Computed values

silver chromium disulfide in R3m was studied in revPBE, where its net spin moment equals 0.75 μ_B/atom.